{"formula": "silicon tetrafluoride(111) surface", "sg": "#217", "xc": "r²SCAN+rVV10", "surface formation energy [J/m2]": 0.13}